Computed values

Crystal; Symmetry; Theory; Calculated band gap [eV]
Sc₁₁Ga₂₀WO₄₈; F222; HSE06 hybrid DFT; 1.18